DFT results

- 15R-SiC [R3m], -1.6% [11-20] uniaxial strain: SevenNet-l3i5 (machine-learned potential) (remark: without LO-TO splitting) maximum zone-center phonon frequency (no LO-TO splitting) 902 cm^-1; vs experimental value: unstrained SiC (15R, R3m): highest zone-centre phonon = 965 cm⁻¹ (Raman)
- KNa<sub>2</sub>ZnH<sub>5</sub> [Immm]: r2SCAN (remark: without LO-TO splitting) maximum zone-center phonon frequency (no LO-TO splitting) 1263 cm^-1
- Cs2KMoBr6 [Fm-3m]: MACE-MPA-0 (machine-learned potential) (remark: without LO-TO splitting) maximum zone-center phonon frequency (no LO-TO splitting) 222 cm^-1
- orthorhombic FeTe<sub>2</sub>, at 1.5 GPa: PET-OMAD-S (machine-learned potential) (remark: without LO-TO splitting) maximum zone-center phonon frequency (no LO-TO splitting) 271 cm^-1
- Hf<sub>3</sub>MnO [Pm-3m]: r2SCAN (remark: without LO-TO splitting) maximum zone-center phonon frequency (no LO-TO splitting) 516 cm^-1
- LaSnSbO6 [P312]: PET-MAD-S 1.6 (machine-learned potential) (remark: without LO-TO splitting) maximum zone-center phonon frequency (no LO-TO splitting) 658 cm^-1
- Ta<sub>8</sub>In [I4/mmm], with the lattice vectors of Ta<sub>8</sub>Al: r2SCAN (remark: without LO-TO splitting) maximum zone-center phonon frequency (no LO-TO splitting) 193 cm^-1
- In<sub>2</sub>Ga<sub>2</sub>PSb<sub>3</sub> [R3m]: r2SCAN (remark: without LO-TO splitting) maximum zone-center phonon frequency (no LO-TO splitting) 334 cm^-1
- MoTa2NbC4 [P4/mmm]: SevenNet-l3i5 (machine-learned potential) (remark: without LO-TO splitting) maximum zone-center phonon frequency (no LO-TO splitting) 629 cm^-1
- In<sub>2</sub>AlGaS<sub>4</sub> [I-42m]: SevenNet-l3i5 (machine-learned potential) (remark: without LO-TO splitting) maximum zone-center phonon frequency (no LO-TO splitting) 442 cm^-1
- BeHg<sub>2</sub>Zn<sub>2</sub>Te<sub>5</sub> [R3m]: r2SCAN (remark: without LO-TO splitting) maximum zone-center phonon frequency (no LO-TO splitting) 467 cm^-1
- Ba<sub>3</sub>GeSn<sub>2</sub>O<sub>9</sub> [P-3m1], with the lattice vectors of Ba<sub>3</sub>PbSn<sub>2</sub>O<sub>9</sub>: r2SCAN (remark: without LO-TO splitting) maximum zone-center phonon frequency (no LO-TO splitting) 640 cm^-1